When an O atom (bonded to 3 Zn at 1.87 to 1.92 Å) in low-density a-InGaZnO4 model with ρ = 5.24 g·cm⁻³ (quenched, defect-free, sample ID 8) is calculated with LAK on r²SCAN geometries (remark: such values missed their lab check; a learned potential made the glass), the ¹⁷O C_Q is 2.97 MHz.